Calculated properties

Calculations on NbSiC$_{2}$ (P$\bar{3}$m1, #164) with LDA (remark: doubtful: it includes the strain energy of another functional's geometry) yield an energy of formation of 0.14 eV per atom.
Calculations on rhombohedral perovskite cesium trichlorogermanate with PBE (remark: doubtful) yield a mean electronic relative permittivity of 3.699 and a long-wavelength refractive index (mean over directions) of 1.923.